DFT results

B1 indium(III) nitride / PBE+D3 (remark: doubtful) / density of states N(E) averaged over approximately E_F ± 0.4 eV: 0.042 states/eV per atom